Sr2ZnAsPO8 (R3m) was studied in r²SCAN, where its mass density equals 4.816 g cm⁻³, its ⟨d_NN⟩ equals 1.756 angstrom, its cell parameter a equals 5.432 angstrom, its lattice constant c equals 19.21 angstrom and its ⟨d_NN⟩ (Zn site, 6-fold coordination) equals 2.387 angstrom.

Within r²SCAN, the magnesium cadmium selenide MgCdSe2 (P4/mmm) is found to have a mass density of 5.582 g cm⁻³, a ⟨d_NN⟩ of 2.797 angstrom, a cell parameter a of 3.956 angstrom, a lattice constant c of 5.601 angstrom and a ⟨d_NN⟩ (Cd site, 6-fold coordination) of 2.798 angstrom.

Within r²SCAN, Cu5Zn4Pb intermetallic (P4/mmm) is found to have a mass density of 9.274 g cm⁻³, a ⟨d_NN⟩ of 2.585 angstrom, a cell parameter a of 3.040 angstrom, a lattice constant c of 15.24 angstrom and a ⟨d_NN⟩ (Pb site, 14-fold coordination) of 3.117 angstrom.

Ta5Mn4Co (P4/mmm) was studied in r²SCAN, where its mass density equals 13.85 g cm⁻³, its ⟨d_NN⟩ equals 2.635 angstrom, its cell parameter a equals 3.050 angstrom, its lattice constant c equals 15.25 angstrom and its ⟨d_NN⟩ (Co site, 8-fold coordination) equals 2.659 angstrom.

Within GGA-PBEsol, L12-ordered CoPt3 (ε_biax = -1% in the (110) plane) is found to have a mass density of 19.29 g cm⁻³, a ⟨d_NN⟩ of 2.679 angstrom, a shortest bond length from Co to its first coordination sphere of 2.679 angstrom, a distance from Co to its farthest first-shell neighbor of 2.731 angstrom and a strain along the (110) plane normal of 0.923 %.

Within GGA-PBEsol, EuAgAl3 intermetallic (I4mm) is found to have a mass density of 5.572 g cm⁻³, a ⟨d_NN⟩ of 2.682 angstrom, a cell parameter a of 4.257 angstrom, a lattice constant c of 11.21 angstrom and a ⟨d_NN⟩ (Eu site, 16-fold coordination) of 3.392 angstrom.

the bismuth tantalum sulfide BiTaS4 (Pnna) was studied in GGA-PBEsol, where its mass density equals 6.295 g cm⁻³, its ⟨d_NN⟩ equals 2.440 angstrom, its cell parameter a equals 7.072 angstrom, its b lattice parameter equals 14.23 angstrom, its lattice constant c equals 5.433 angstrom and its d_avg (S site to first-shell neighbours) equals 2.539 angstrom.

Within GGA-PBEsol, TiRuNi3Ga3 (Amm2) is found to have a mass density of 8.828 g cm⁻³, a ⟨d_NN⟩ of 2.493 angstrom, a cell parameter a of 4.164 angstrom, a b lattice parameter of 8.480 angstrom, a lattice constant c of 5.691 angstrom and a ⟨d_NN⟩ (Ga site, 14-fold coordination) of 2.709 angstrom.